Calculated properties

Calculations on the hcp Pt(11-20) surface (4.1 Å thick) with MEAM (force field) yield a surface energy of 2.00 J/m^2. Measurements on Pt (phase not stated) find a mean surface energy of 2.28 J/m² (at melting point).

With AM05, we obtain for a (001) slab of TaW2 (approximately 14 Å thick, {110} in cubic notation, with rhenium replacing the outermost tungsten) a mean density of states in a window of roughly ±0.2 eV centred on EF of 0.604 states/eV per atom.

Calculations on the Hf2Ga(101) surface [I4/mcm, #140] (8.3 Å thick) with DFT-PBE yield a WF of 3.72 eV.

Calculations on N-site O (site 2 of 6) in InAl2N3 [Cm, #8] (on 1 of 18 sublattice sites) with DFT-PBEsol yield an energy of substitution of -1.70 eV.

With DFT-PBEsol, we obtain for Mg2SnSiN4 [Pm, #6] a mean atomic volume of 12.3 Å³ per atom.

With DFT-PBEsol, we obtain for L12 Ag3Au [Pm-3m, #221] a mean density of states in a window of roughly ±0.4 eV centred on EF of 0.270 states/eV per atom and a ΔE_mix vs. Fm-3m Ag and Fm-3m Au of -45.24 meV per atom.

Calculations on HfZrS2Te2 [Pm, #6] with DFT (LDA) yield a mean density of states in a window of roughly ±0.2 eV centred on EF of 0.224 states/eV per atom.

With HSE06@PBE, we obtain for a (110) film of LiCl (about 7 Å thick) a VBM depth below vacuum of 7.78 eV.

With DFT-PBE, we obtain for Cu substituting for Mn in Sr2MnFeO6 [Fm-3m] (1 in 4) a mean density of states in a window of roughly ±0.4 eV centred on EF of 0.371 states/eV per atom, a spin polarization near the Fermi level of 21.08 %, a net spin magnetisation per cell of 22.89 Bohr magnetons and a maximum atom-resolved spin moment of 2.848 Bohr magnetons.

With DFT (LDA), we obtain for the CaZrS3(010) surface [Pnma, #62] (5.5 Å thick) a VBM depth below vacuum of 6.25 eV.

Calculations on the rock salt InTe(001) surface (18.5 Å thick) with PET-OMAD-S (machine-learned potential) yield a surface energy of 0.21 J/m^2.

With DFT-PBEsol, we obtain for the Ni2MnIn(110) surface [Fm-3m, #225] (4.3 Å thick) a WF of 4.28 eV.